Calculated properties

| compound | space group | case | functional | remark | result |
|---|---|---|---|---|---|
| SeTaTe3W | P3m1 | - | r²SCAN+rVV10 | doubtful | electronic density of states near the Fermi level (within about 0.4 eV) 0.422 states/eV per atom |
| A15 Nb3Pt | Pm-3n | - | GGA-PBEsol | doubtful | electronic density of states near the Fermi level (within about 0.4 eV) 1.040 states/eV per atom |
| LuRuB4 | Pbam | C substituting for B (site 1 of 4), 3.12% C | r²SCAN+D3(BJ)-ATM | - | electronic density of states near the Fermi level (within about 0.4 eV) 0.194 states/eV per atom |
| GeSi3C3Sn | P3m1 | neutral Sn-on-Ge antisite, 32-atom cell | r²SCAN | - | electronic density of states near the Fermi level (within about 0.4 eV) 0.133 states/eV per atom |
| CGeSi2 | Pmc21 | Ge-site P, 12.5% P | r²SCAN | - | electronic density of states near the Fermi level (within about 0.4 eV) 0.117 states/eV per atom |
| TaWMo | P3m1 | neutral Mo-on-Ta antisite, 27-atom cell | GGA-PBEsol | - | electronic density of states near the Fermi level (within about 0.4 eV) 0.497 states/eV per atom |
| N4Sc3Ti | Pm-3m | neutral Ti vacancy, 32-atom cell | r²SCAN | doubtful: the average over energy may be far from the value at the Fermi level itself, and can even change the other way | electronic density of states near the Fermi level (within about 0.4 eV) 0.010 states/eV per atom |
| ordered Hf0.2Ti0.8N | R-3m | Hf-site Ta, 1 in 4 | r²SCAN+SOC | - | electronic density of states near the Fermi level (within about 0.4 eV) 0.405 states/eV per atom |
| ordered Hf0.5Ti0.5H2 | R-3m | - | WC | - | electronic density of states near the Fermi level (within about 0.4 eV) 0.389 states/eV per atom |
| MoSi | P213 | Si-site Ga, 25% Ga | GGA-PBE | doubtful: the average over energy may be far from the value at the Fermi level itself, and can even change the other way | electronic density of states near the Fermi level (within about 0.4 eV) 0.602 states/eV per atom |
| Sb3Ti4 | I-43d | - | GGA-PBEsol | - | electronic density of states near the Fermi level (within about 0.4 eV) 0.908 states/eV per atom |
| PtPd2Ni | R3m | - | r²SCAN | doubtful | electronic density of states near the Fermi level (within about 0.4 eV) 1.144 states/eV per atom |
| Ca2ZrRuO6 | I4/m | - | GGA-PBEsol | - | electronic density of states near the Fermi level (within about 0.4 eV) 0.296 states/eV per atom; spin polarisation near the Fermi level -65.81 %; largest single-site spin moment (m_max) 1.050 Bohr magnetons |
| HfN3TiZr | P3m1 | - | GGA-PBE | - | electronic density of states near the Fermi level (within about 0.4 eV) 0.335 states/eV per atom |
| C3NbSi2 | P3m1 | neutral antisite C on the Si sublattice (site 1 of 2), 24-atom cell | GGA-PBE | - | electronic density of states near the Fermi level (within about 0.4 eV) 0.280 states/eV per atom |
| Zr4AlPb | P-6m2 | Sc substituting for Zr (next to 2 Al, 3 Pb and 6 Zr), 1 in 24 | GGA-PBE | - | electronic density of states near the Fermi level (within about 0.4 eV) 0.781 states/eV per atom |
| rock-salt ScAs | Fm-3m | neutral Sc vacancy, 32-atom cell | GGA-PBEsol | - | electronic density of states near the Fermi level (within about 0.4 eV) 0.256 states/eV per atom |
| IrRh4Al5 | P4/m | Hg substituting for Al (next to 8 Rh), 1 in 15 | GGA-PBEsol | - | electronic density of states near the Fermi level (within about 0.4 eV) 0.250 states/eV per atom |
| CoGa8Y2 | P4/mmm | Ga-site In (site 3 of 3), 12.5% In | GGA-PBEsol | - | electronic density of states near the Fermi level (within about 0.4 eV) 0.338 states/eV per atom |
| NbPdSi | Pnma | Pd-site Ni, 25% Ni | GGA-PBEsol | - | electronic density of states near the Fermi level (within about 0.4 eV) 0.581 states/eV per atom |
| Al2C3NbTi4 | R3m | Ti-site vanadium (site 3 of 4), 6.25% V | GGA-PBEsol | - | electronic density of states near the Fermi level (within about 0.4 eV) 0.346 states/eV per atom |
| niobium metal (Nb) | - | neutral monovacancy, 32-atom cell | GGA-PBE | doubtful | electronic density of states near the Fermi level (within about 0.4 eV) 1.278 states/eV per atom |
| W2MoCrN4 | P3m1 | - | GGA-PBEsol | doubtful | electronic density of states near the Fermi level (within about 0.4 eV) 0.500 states/eV per atom |
| alpha-titanium | - | neutral monovacancy, 36-atom cell | r²SCAN+rVV10 | - | electronic density of states near the Fermi level (within about 0.4 eV) 1.109 states/eV per atom |